At the r²SCAN+rVV10 level, a top Hf atom (originally bonded to 4 O and 3 Cl) carrying 2 I (the surface has 2 Cl fewer) on chlorinated monoclinic HfO2(-111), with 9.2 Cl per nm² (1.31 nm² cell) (remark: includes the strain of a crowded layer) shows a Bader charge of the Hf atom of 2.32 e, a total ligand charge from Bader analysis of -0.96 e, an outward displacement Δz of the hafnium atom of 2.64 Å, a shortest bond length between the Hf atom and the surface of 2.07 Å and a number of remaining Hf–surface bonds of 4.